Simulation summary

r2SCAN predicts that AlPtSr [#198] has an atomic volume of 25 Å³ per atom.
PBEsol gives IrCo3CuAl3 [P4mm] an atomic volume of 12 Å³ per atom.
MACE-MPA-0 (machine-learned potential) predicts that LuCuO2 [R-3m] (-0.8% uniaxial strain along [1-100]) has an atomic volume of 15 Å³ per atom.
MACE-MPA-0+D3(BJ) (machine-learned potential) gives K4SnPb3Br12 [I4/m] an atomic volume of 38 Å³ per atom.
HSE06 predicts that La2Pd2In [P4/mbm] has an atomic volume of 25 Å³ per atom.
PBEsol gives Sc6TeSSe [Cm] an atomic volume of 20 Å³ per atom.
PET-OMAD-S+D3(BJ) (machine-learned potential) gives AlGa2In3P6 [#6] (under 6 GPa pressure) an atomic volume of 21 Å³ per atom.
r2SCAN gives NiVSi [#62] ((010) plane strained biaxially by -1%) an atomic volume of 12 Å³ per atom.
r2SCAN predicts that Cu2NaKS2 [#8] (Cm-ordered, unlike-pair fraction 64%) has an atomic volume of 20 Å³ per atom.
TPSS predicts that MoSiC2 [P-4m2] (at 7.5 GPa) has an atomic volume of 11 Å³ per atom.
PBEsol gives AgAuSr [#12] an atomic volume of 24 Å³ per atom.
r2SCAN+rVV10 gives FeCo5 [#65] an atomic volume of 11 Å³ per atom.